Simulation summary

1. cubic TmTl(111)/trigonal MgBr2(0001) junction: r2SCAN+rVV10 (remark: this method failed a lab check: work of separation) work of separation 0.295 J/m²
2. monoclinic Ba3P14(10-1)/hexagonal BaAgSb(10-12) junction: r2SCAN+rVV10 work of separation 0.510 J/m², shortest distance across 2.52 Å, interface dipole -0.305 eV